Calculations on a (001) surface slab of Mg<sub>2</sub>ZnO<sub>3</sub> (approximately 13 Å thick, {100} in cubic notation) with BLYP yield a calculated band gap E<sub>g</sub> of 1.69 eV.
With DFT (r2SCAN), we obtain for Cr substituting for Cu in CuTi2Te4 (space group I41/amd) (1 in 4) a N(E) within ~0.4 eV of E<sub>F</sub> of 0.499 states/eV per atom, a spin polarization P close to the Fermi level of 80.91 %, a net spin magnetic moment per cell of 9.088 Bohr magnetons and a maximum local spin moment of 3.842 Bohr magnetons.
Calculations on a neutral Rb vacancy in RbKCd2As2 (space group P-3m1) (24-atom cell) with MS0 yield a calculated energy gap between occupied and unoccupied states of 0.000 eV.
With r2SCAN+rVV10, we obtain for SrCu<sub>2</sub>O<sub>3</sub> (space group Cmmm) a N(E) within ~0.4 eV of E<sub>F</sub> of 0.299 states/eV per atom.
Calculations on a (010) surface slab of Pd<sub>3</sub>Te<sub>2</sub> (around 11 angstroms thick, outermost tellurium swapped out for selenium) with GAM yield a N(E) within ~0.2 eV of E<sub>F</sub> of 0.636 states/eV per atom.
With DFT (r2SCAN), we obtain for K<sub>3</sub>Mn<sub>2</sub>O<sub>8</sub> (space group R-3m) a N(E) within ~0.4 eV of E<sub>F</sub> of 0.373 states/eV per atom, a spin polarization P close to the Fermi level of 96.02 % and a maximum local spin moment of 0.455 Bohr magnetons.
Calculations on the (100) surface of SiSn (space group C2) (8.5 Å film, hydrogen-capped) with DFT-PBEsol yield a calculated band gap E<sub>g</sub> of 1.58 eV.
Calculations on an I atom occupying a Br lattice site (next to 3 Mn) in a sheet of PbMn<sub>2</sub>Br<sub>6</sub> (1 in every 18 substituted) with hybrid DFT (HSE06) yield an EA of 3.14 eV.
Calculations on the (10-10) surface of YSeF (space group P63/mmc) (3.5 Å film) with hybrid DFT (HSE06) yield an EA of 3.21 eV.
Calculations on V<sub>5</sub>Cr<sub>4</sub>Ni (space group P4/mmm) with hybrid DFT (HSE06) yield a calculated band gap E<sub>g</sub> of 0.00 eV.
Calculations on a N atom occupying an O lattice site (4-fold site) in pyrochlore manganese pyroantimonate (1 in every 28 substituted) with DFT (r2SCAN) (remark: not the ground state) yield a calculated max. energy gap near E<sub>F</sub> of 0.285 eV and a calculated energy gap between occupied and unoccupied states of 0.000 eV.
With DFT-PBEsol, we obtain for an As atom occupying a Ge lattice site (site 5 of 8) in ordered Sn<sub>0.1875</sub>Si<sub>0.3125</sub>Ge<sub>0.5</sub> (space group R3m) (1 in every 24 substituted) (remark: doubtful: it relaxed to a cell whose proportions differ from the given one's by over 8%) a N(E) within ~0.4 eV of E<sub>F</sub> of 0.154 states/eV per atom.
With hybrid DFT (HSE06), we obtain for a neutral Te vacancy (site 2 of 2) in Zn4SSeTe2 (space group R3m) (32-atom cell, from the pure elements) an E<sub>f</sub> of 3.30 eV.
Calculations on Au5Ag6Sn (space group Immm) with PET-MAD-S 1.6 (machine-learned potential) yield a lowest zone-center optical phonon frequency (negative if imaginary) of 51.62 1/cm.
With DFT (r2SCAN), we obtain for In<sub>3</sub>Au<sub>2</sub>P<sub>5</sub> (space group C2/m) a mean interatomic distance between phosphorus and its 6 nearest neighbouring atoms of 2.690 Å.
With SG4, we obtain for the (100) Tl<sub>2</sub>HgSiSe<sub>4</sub> surface (space group I-42m) (film thickness 11.9 Å) an E<sub>vac</sub> − E<sub>VBM</sub> of 5.24 eV.
With PET-OMAD-S (machine-learned potential), we obtain for the (10-10) Mg<sub>2</sub>Ag<sub>3</sub>In surface (space group P-3m1) (film thickness 16.2 Å) a surface formation energy of 0.91 J m-2.
Calculations on the (10-10) Zr<sub>3</sub>RuRh<sub>2</sub> surface (space group P-3m1) (film thickness 15.9 Å) with DFT (LDA) (remark: doubtful: it includes the strain energy of another functional's geometry) yield a surface formation energy of 2.02 J m-2.
Calculations on the (101) Ti<sub>2</sub>Co<sub>2</sub>Pd surface (space group P4/mbm) (film thickness 7.9 Å) with DFT-PBEsol yield a N(E) within ~0.2 eV of E<sub>F</sub> of 0.816 states/eV per atom.
With PET-MAD-S 1.6 (machine-learned potential), we obtain for the neutral vanadium vacancy in ordered VW<sub>2.5</sub>Mo<sub>2.5</sub> (space group C2/m) (pure-element reservoirs, 36-atom supercell) an E<sub>f</sub> of 3.95 eV.
Calculations on the (100) Au<sub>2</sub>Zn<sub>3</sub> surface (space group Fdd2) (film thickness 6.9 Å) with r2SCAN+D4 yield a surface formation energy of 0.93 J m-2.
Calculations on CuAu<sub>2</sub>Te<sub>4</sub> (space group C2/m) with DFT (LDA) yield a N(E) within ~0.2 eV of E<sub>F</sub> of 0.463 states/eV per atom.
Calculations on the neutral In vacancy (site 3 of 6) in In<sub>3</sub>PAs<sub>2</sub> (space group P3m1) (48-atom simulation cell) with SCAN+rVV10 (remark: doubtful: the moment doesn't fit the electron count, so bands are partly filled on this k-mesh) yield a net spin magnetic moment per cell of 0.557 Bohr magnetons and a maximum local spin moment of 0.092 Bohr magnetons.
With rVV10, we obtain for ZrTi<sub>2</sub>SnSe<sub>8</sub> (space group C2/m) a lowest zone-center optical phonon frequency (negative if imaginary) of -77.23 1/cm.
Calculations on ordered Ti<sub>3</sub>Al<sub>0.5</sub>In<sub>0.5</sub>O (space group Amm2) with SevenNet-0 (machine-learned potential) yield a transverse elastic wave velocity in the polycrystal of 2.864 km s⁻¹ and a θ<sub>D</sub> from the mean sound velocity of 391.8 K.
Calculations on a P atom occupying a C lattice site in a sheet of Nb<sub>2</sub>CSe<sub>2</sub> (1 in every 9 substituted) with DFT-PBEsol yield a N(E) within ~0.4 eV of E<sub>F</sub> of 0.243 states/eV per atom.
Calculations on Sc<sub>2</sub>Cu<sub>2</sub>Sn (space group Cmmm) with r2SCAN+SOC yield a mean atomic volume of 18.2 Å³ per atom.
With PBEsol+DMFT, we obtain for neutral Pd on the Hf site in HfFe<sub>4</sub>Pd (space group F-43m) (24-atom simulation cell) a highest long-lived on-site d-electron moment in the paramagnetic (PM) phase of 1.756 Bohr magnetons and a max. d-shell μ<sub>inst</sub> of 2.353 Bohr magnetons.
With DFT (LDA), we obtain for a neutral Ni vacancy in Mg2Rh5NiB2 (space group P4/mbm) (40-atom cell) a N(E) within ~0.4 eV of E<sub>F</sub> of 0.717 states/eV per atom, a spin polarization P close to the Fermi level of -15.54 % and a maximum local spin moment of 0.709 Bohr magnetons.
With r2SCAN+rVV10, we obtain for the (010) ScTeSe surface (space group Cmcm) (film thickness 7.2 Å) a N(E) within ~0.2 eV of E<sub>F</sub> of 1.587 states/eV per atom.
Calculations on a neutral H interstitial in NbWIrO<sub>9</sub> (space group P3) (pure-element reservoirs, 36-atom supercell) with DFT-PBEsol yield an E<sub>f</sub> of -1.77 eV.
With DFT (r2SCAN), we obtain for Y4Au3Al (space group Pmm2) a lattice parameter a of 3.775 Å, a b-axis lattice constant of 4.570 Å and a c-axis lattice parameter of 11.17 Å.